Computed values

With r²SCAN, we obtain for MAX-phase V<sub>2</sub>GaC (+3% biaxial strain in the (0001) plane) a mean atomic volume of 12.2 Å³/atom. Calculations on WCu<sub>2</sub>Ni (space group P4/mmm) with PBEsol yield a formation enthalpy of 0.43 eV per atom.